Calculated properties

Within r2SCAN, TiWPtSi3 in Amm2 is found to have a formation enthalpy of -0.3 eV per atom.
Hf₂PtS₄Te₂ in P3m1 was studied in r2SCAN+D3(BJ), where its formation enthalpy equals -1.2 eV per atom.
Within PBEsol+D3(BJ), ordered In₀.₇₅Ga₀.₂₅Te₀.₅Se₀.₅ in R3m (remark: doubtful: it includes the strain energy of another functional's geometry) is found to have a formation enthalpy of -0.3 eV per atom.
Within MACE-MPA-0 (machine-learned potential), Cs₂Cu₂Te₄Zr in C222 is found to have a formation enthalpy of -0.7 eV per atom.
AlBaO₃ in Pm3̄m was studied in TPSS, where its formation enthalpy equals -2.6 eV per atom.
Within HSE06, Ga3Al2N2As3 in Cm (remark: doubtful: it includes the strain energy of another functional's geometry) is found to have a formation enthalpy of -0.5 eV per atom.
AlIrU in P6̄2m was studied in LDA, where its formation enthalpy equals -0.5 eV per atom.
Sr4TeSe3 in I4/mmm was studied in PET-MAD-S 1.6+D3(BJ) (machine-learned potential), where its formation enthalpy equals -2.3 eV per atom.
ordered Rb₀.₂₅Li₀.₇₅InH in Pm was studied in WC (remark: doubtful: it includes the strain energy of another functional's geometry), where its formation enthalpy equals -0.1 eV per atom.
Within vdW-DF, Pt₃Ti₂ in Cmcm (remark: doubtful: it includes the strain energy of another functional's geometry) is found to have a formation enthalpy of -0.9 eV per atom.
ordered AgBS₁.₅Se₀.₅ in P1 (P1 configuration, 40% heteroatomic pairs) was studied in optB88-vdW (remark: doubtful: it includes the strain energy of another functional's geometry), where its formation enthalpy equals -0.3 eV per atom.
ordered SnReSe₂.₅Te₁.₅ in P3m1 was studied in HSE06 (remark: doubtful: it includes the strain energy of another functional's geometry), where its formation enthalpy equals 0.0 eV per atom.
Au₂Cu₄Sn₃ in C2/m was studied in r2SCAN (remark: doubtful: it includes the strain energy of another functional's geometry), where its formation enthalpy equals 0.0 eV per atom.
Within PBEsol, CaCuF₆ in R3̄ is found to have a formation enthalpy of -2.1 eV per atom.
Within PET-OMAD-S+D3(BJ) (machine-learned potential), LuNaTe₂ in R3̄m is found to have a formation enthalpy of -1.1 eV per atom.
Within r2SCAN, Mg2YTaO6 in R3 is found to have a formation enthalpy of -3.3 eV per atom.
Within r2SCAN, BY₃ in R3̄m is found to have a formation enthalpy of 0.1 eV per atom.
PdSSn in Pca2₁ was studied in r2SCAN, where its formation enthalpy equals -0.5 eV per atom.
Within PBEsol, Cd₂MgSe₅Sn₂ in R3̄m (R3̄m configuration, 20% heteroatomic pairs) is found to have a formation enthalpy of -0.6 eV per atom.
Within PET-OMat-S (machine-learned potential), ZrPt4Se8Te2 in P3m1 (remark: doubtful: it includes the strain energy of another functional's geometry) is found to have a formation enthalpy of -0.5 eV per atom.
Within PET-OMat-S (machine-learned potential), PdSi₂ in C2/m is found to have a formation enthalpy of -0.2 eV per atom.
Within BEEF-vdW, AlCo₆Mn₅ in Cmmm (remark: doubtful: it includes the strain energy of another functional's geometry) is found to have a formation enthalpy of -0.1 eV per atom.
Within PET-MAD-S 1.6 (machine-learned potential), InSbSe₂ in C2/m is found to have a formation enthalpy of -0.4 eV per atom.
Al₃Cd₂ in P3̄m1 was studied in r2SCAN, where its formation enthalpy equals 0.3 eV per atom.